Computed values

Formula, Symmetry, Case, Method, Remark, Result, lab value
MnBe2, Fd-3m, (311)-oriented surface, DFT (r2SCAN), -, surface formation energy 2.67 J/m^2, -
VCr3Ni3, Pm, -, DFT (r2SCAN), the magnetic order is undecided, magnetization M 0.10 μB/atom, -
RhAs2, Pa-3, no spin, r²SCAN+rVV10, -, mass density 8.03 g/cm³; cohesive energy of the solid 4.40 eV/atom; electronic density of states at the Fermi level N(E_F) 0.815 per eV per atom, "RhAs2 (arsenopyrite, P21/c): density = 8.15 g/cm³ (298 K)"
Cs26Al2P6Te7, P-3, -, DFT (r2SCAN), -, mass density 3.90 g/cm³; formation energy ΔE_cp relative to the most competing phases 23 meV atom⁻¹; cohesive energy of the solid 2.35 eV/atom, -
AlMo2(BO3)3, P321, -, r²SCAN+U, -, shear modulus 98 GPa; modulus of elasticity in tension 253 GPa, -
MgZnBi, P-3m1, -, hybrid DFT (HSE06), -, theoretical band gap 0.00 eV, -
Li2Se2O7, P-1, -, hybrid DFT (HSE06), -, cell volume per atom 14.0 Å³/atom, -
MgAl4V3B4O16, P2_1/m, -, r²SCAN+U, -, cell volume per atom 9.0 Å³/atom, -
YIn2N3, R3m, -, DFT (r2SCAN), -, cell volume per atom 15.5 Å³/atom, -
AlSi, R-3m, -, DFT (r2SCAN), -, cell volume per atom 21.2 Å³/atom, -
Ca9Nb7O24, R-3, -, DFT-PBEsol, -, mass density 4.68 g/cm³; formation energy ΔE_cp relative to the most competing phases 57 meV atom⁻¹; electronic density of states at the Fermi level N(E_F) 0.24 per eV per atom, -
LiAlH4, P2/c, (110) surface, DFT (r2SCAN), -, surface formation energy 0.32 J/m^2, -